Compound & Space group & Functional & Volume [Å3/atom] \\
\hline
NiSn$_{2}$F$_{6}$ & Pa$\bar{3}$ & r2SCAN+U & 17.2 \\
Li2SrSiSe4 & I-42m & r²SCAN & 23.7 \\
SrNi$_{2}$Pt$_{3}$ & P6/mmm & r²SCAN & 16.9 \\
RbZrTi$_{4}$NbSi$_{10}$As$_{2}$ & Pmm2 & r²SCAN & 16.7 \\
AgAlCl4 & Cmmm & r²SCAN & 22.9 \\
BaSr$_{2}$BiI$_{3}$ & P4/mmm & HSE06 & 46.1 \\
Mg$_{15}$ZnGe$_{16}$Sb$_{31}$P & P1 & HSEsol & 30.1 \\
Sr$_{3}$IrO$_{6}$ & Ia$\bar{3}$ & r2SCAN+rVV10 & 15.7 \\
Ni$_{12}$FeO$_{13}$ & I4/m & r2SCAN+U & 9.2 \\
Ti$_{3}$Co$_{2}$ & P4/mmm & r²SCAN & 14.1 \\
In$_{8}$As$_{7}$PS$_{32}$ & P$\bar{4}$ & r2SCAN+rVV10 & 25.1 \\
SmTiO3 & Pnma & r²SCAN & 11.9 \\